First-principles data

1. tetragonal (P42/nmc) HfO2 with Sc on 3.12% of the cation sites and Ta on 3.12% of the cation sites, stress-free, one quasi-random Hf30ScTaO64 cell: PBEsol (remark: the same calculation in r2SCAN+rVV10 missed its lab check) relative energy (polar Pca2_1 phase = 0) 72.9 meV per formula unit